Calculated properties

Within DD-PBE0 on HSE06 geometries, a niobium-for-aluminum substitution in alpha-Al2O3 (space group R-3c) (charge -1, spin 3/2, about C3 symmetry, nucleus: Al with 6 O at 1.87 to 1.98 Å, 2.68 Å from the atom with the most spin) is found to have a ²⁷Al C_Q of 1.97 MHz and a net spin within the atom's Voronoi cell of 0.015 electrons.
A tungsten-for-aluminum substitution in wurtzite AlN (charge 0, spin 3/2, about Cs symmetry, nucleus: Al with 4 N at 1.88 to 1.90 Å, 3.2 Å from the atom with the most spin) was studied in DFT-HSE06 (remark: the ground state is unsure), where its ²⁷Al C_Q equals -0.88 MHz, its EFG asymmetry parameter η equals 0.53, its net spin within the atom's Voronoi cell equals 0.010 electrons, its s-projected spin magnetization within the atom's PAW sphere equals 0.002 electrons, its p-projected spin magnetization within the atom's PAW sphere equals 0.002 electrons and its N_d↑ − N_d↓ in the atom's PAW sphere equals 0.003 electrons.